Simulation summary

nickel silver tin antimonide (Ni3AgSn2Sb) [Cm] was studied in r2SCAN, where its smallest first-neighbour distance of nickel equals 2.494 Å and its longest Ni–X distance (X = first-shell neighbor) equals 2.787 Å. GeNiRuSi [P21] was studied in r2SCAN, where its smallest first-neighbour distance of nickel equals 2.368 Å and its longest Ni–X distance (X = first-shell neighbor) equals 2.969 Å. Within r2SCAN, cobalt palladium nickel silicide (CoPd2NiSi4) [Pm] is found to have a smallest first-neighbour distance of nickel of 2.275 Å and a longest Ni–X distance (X = first-shell neighbor) of 2.817 Å. Within r2SCAN, Co5Pd2Ni5 intermetallic [C2/m] is found to have a smallest first-neighbour distance of nickel of 2.410 Å and a longest Ni–X distance (X = first-shell neighbor) of 2.645 Å. nickel tungsten selenide (NiWSe4) [P2/c] was studied in r2SCAN, where its smallest first-neighbour distance of nickel equals 2.404 Å and its longest Ni–X distance (X = first-shell neighbor) equals 2.451 Å. Fe2Co5Ni5 [C2/m] was studied in PBEsol, where its smallest first-neighbour distance of nickel equals 2.426 Å and its longest Ni–X distance (X = first-shell neighbor) equals 2.483 Å. Within r2SCAN, cobalt platinum nickel silicide (CoPt4Ni3Si4) [Pm] is found to have a smallest first-neighbour distance of nickel of 2.194 Å and a longest Ni–X distance (X = first-shell neighbor) of 2.850 Å. Within r2SCAN, nickel palladium boride (NiPd7B4) [Cm] is found to have a smallest first-neighbour distance of nickel of 1.984 Å and a longest Ni–X distance (X = first-shell neighbor) of 2.018 Å. Within PBEsol, Ni2Fe intermetallic [P2/m] is found to have a smallest first-neighbour distance of nickel of 2.439 Å and a longest Ni–X distance (X = first-shell neighbor) of 2.494 Å. Within r2SCAN, Ti4CoNiAl5 intermetallic [Pm] is found to have a smallest first-neighbour distance of nickel of 2.441 Å and a longest Ni–X distance (X = first-shell neighbor) of 2.563 Å. Within PBEsol, Co6PtNi intermetallic [C2/m] is found to have a smallest first-neighbour distance of nickel of 2.432 Å and a longest Ni–X distance (X = first-shell neighbor) of 2.499 Å. Within r2SCAN, Zr2IrNiGe4 [Pm] is found to have a smallest first-neighbour distance of nickel of 2.417 Å and a longest Ni–X distance (X = first-shell neighbor) of 2.467 Å.